DFT results

CsCl-type indium antimonide (Pm3̄m, No. 221) by r2SCAN meta-GGA => near-Fermi-level density of states (DOS, window half-width ≈ 0.2 eV) 0.562 states/eV per atom